LaN4PZn2 [#121] | BSE on r²SCAN | P K-edge XLD: 0.10 Mb | Bethe-Salpeter exciton binding energy Eb of the first P 1s absorption peak: -1.3 eV
CdGa4P4S [#160] | BSE on r²SCAN | P K-edge XLD: 0.09 Mb | Bethe-Salpeter exciton binding energy Eb of the first P 1s absorption peak: -1.9 eV